{"formula": "BaPdO3", "sg": "P63cm", "xc": "DFT (r2SCAN)", "per-axis rms displacement of Ba atoms from equilibrium at 298 K [Å]": 0.097, "per-axis rms displacement of Pd atoms from equilibrium at 298 K [Å]": 0.072, "per-axis rms displacement of O atoms from equilibrium at 298 K [Å]": 0.092}
{"formula": "Ca3AlN3", "sg": "P21/c", "case": "holes", "xc": "HSE06 + spin-orbit coupling", "Seebeck coefficient (1e+18 cm⁻³ doping, 900 K) [μV K⁻¹]": 837, "Seebeck coefficient (1e+19 cm⁻³ doping, 900 K) [μV K⁻¹]": 638, "Seebeck coefficient (1e+20 cm⁻³ doping, 900 K) [μV K⁻¹]": 440, "Seebeck coefficient (1e+21 cm⁻³ doping, 900 K) [μV K⁻¹]": 242}
{"formula": "barium indium aluminum fluoride (BaInAlF6)", "sg": "P3m1", "case": "negative charge carriers (e⁻)", "xc": "HSE06 + spin-orbit coupling", "Seebeck coefficient (1e+18 cm⁻³ doping, 300 K) [μV K⁻¹]": -583, "Seebeck coefficient (1e+19 cm⁻³ doping, 300 K) [μV K⁻¹]": -388, "Seebeck coefficient (1e+20 cm⁻³ doping, 300 K) [μV K⁻¹]": -212, "Seebeck coefficient (1e+21 cm⁻³ doping, 300 K) [μV K⁻¹]": -77}
{"formula": "Ag2HgGeS4", "sg": "I-42m", "xc": "HSE06 + spin-orbit coupling", "thermoelectric power of the undoped crystal parallel to the a axis at 900 K [μV K⁻¹]": -491, "intrinsic Seebeck coefficient along the c axis at 900 K [μV K⁻¹]": -480}
{"formula": "Ba2FeSbS5", "sg": "Pnma", "xc": "r²SCAN+rVV10", "upper limit of the phonon spectrum [1/cm]": 402, "highest zone-center longitudinal optical phonon frequency [1/cm]": 402, "average phonon frequency ⟨ω⟩ [1/cm]": 173, "Θ_D from the first moment of the phonon DOS [K]": 332, "largest gap in the phonon spectrum [1/cm]": 26, "zero-point energy (ZPE) [meV atom⁻¹]": 32.2}
{"formula": "strontium aluminum antimonide (Sr3AlSb3)", "sg": "Cmce", "case": "negative charge carriers (e⁻)", "xc": "HSE06 + spin-orbit coupling", "Seebeck coefficient (1e+18 cm⁻³ doping, 900 K) [μV K⁻¹]": -457, "Seebeck coefficient (1e+19 cm⁻³ doping, 900 K) [μV K⁻¹]": -380, "Seebeck coefficient (1e+20 cm⁻³ doping, 900 K) [μV K⁻¹]": -208, "Seebeck coefficient (1e+21 cm⁻³ doping, 900 K) [μV K⁻¹]": -75}
{"formula": "KZnSb", "sg": "P63/mmc", "xc": "r²SCAN and r²SCAN+rVV10", "highest polar longitudinal optical phonon frequency [1/cm]": 229}
{"formula": "silver orthophosphate", "sg": "Pmn21", "case": "mobile holes (h⁺)", "xc": "HSE06 + spin-orbit coupling", "Seebeck coefficient (1e+18 cm⁻³ doping, 300 K) [μV K⁻¹]": 740, "Seebeck coefficient (1e+19 cm⁻³ doping, 300 K) [μV K⁻¹]": 542, "Seebeck coefficient (1e+20 cm⁻³ doping, 300 K) [μV K⁻¹]": 345, "Seebeck coefficient (1e+21 cm⁻³ doping, 300 K) [μV K⁻¹]": 155}
{"formula": "GaAlO2", "sg": "R-3m", "case": "electrons", "xc": "HSE06 + spin-orbit coupling", "Seebeck coefficient (1e+18 cm⁻³ doping, 300 K) [μV K⁻¹]": 154, "Seebeck coefficient (1e+19 cm⁻³ doping, 300 K) [μV K⁻¹]": -172, "Seebeck coefficient (1e+20 cm⁻³ doping, 300 K) [μV K⁻¹]": -153, "Seebeck coefficient (1e+21 cm⁻³ doping, 300 K) [μV K⁻¹]": -36}
{"formula": "Bi2OS2", "sg": "P4/nmm", "xc": "HSE06 + spin-orbit coupling", "intrinsic Seebeck coefficient at room temperature with DOS scattering [μV K⁻¹]": -266, "intrinsic Seebeck coefficient at 600 K with DOS scattering [μV K⁻¹]": -119, "intrinsic Seebeck coefficient at 900 K with DOS scattering [μV K⁻¹]": -81}
{"formula": "copper magnesium selenide (Cu2MgSe2)", "sg": "R-3m", "xc": "r²SCAN + spin-orbit coupling", "remark": "The undoped crystal's own electrons and holes change the coefficient by 10 μV/K or more up to 10¹⁸ per cm³ at 600 K and up to 10¹⁹ at 900 K, and the second set's often at heavier doping and lower temperature too. Those values, of which some even have their sign reversed, hang on the gap, and on giving electrons and holes the same relaxation time. r2SCAN usually makes a gap too narrow. HSE06 gives these bands a gap of 1.27 eV", "undoped electrical conductivity over relaxation time along the a axis at 600 K [×10¹⁸ per Ω m s]": 0.0083, "undoped electrical conductivity over relaxation time along the a axis at 900 K [×10¹⁸ per Ω m s]": 0.15, "intrinsic c-axis conductivity normalised by the relaxation time τ at 600 K [×10¹⁸ per Ω m s]": 0.0073, "intrinsic c-axis conductivity normalised by the relaxation time τ at 900 K [×10¹⁸ per Ω m s]": 0.13}
{"formula": "lanthanum iron gallium oxide (La4FeGa3O12)", "sg": "P-1", "case": "T = 600 K", "xc": "r²SCAN+U", "force from third-order IFCs as % of that from second-order IFCs at classical thermal displacements": 20, "% of heat-carrying phonon scattering from 4ph processes": 12, "off-diagonal contribution to lattice thermal conductivity in percent": 32}